First-principles data

the study of a defect (r2SCAN+rVV10, against HSE06's band edges, with one trapped carrier's self-interaction removed) predicts that Be substituting for Al (Be_Al) in AlTeAt (Pnma, No. 62) has a defect formation energy at mid-gap under the most favorable growth conditions of -0.11 eV.
the study of a defect (r2SCAN+rVV10, against HSE06's band edges) gives In substituting for Sn (In_Sn) in RhSnCl₅ (P2₁, No. 4) a defect formation energy at mid-gap under the most favorable growth conditions of 1.33 eV.